Task: estimate the HSE06 result for In5SnBi2SbTe in P1 (remark: doubtful: the k-mesh, or the interpolation on it, may be too coarse).
Answer: energy of mixing from In5SnSb3Te and In5SnBi3Te in the P1 structure 1.818 meV/atom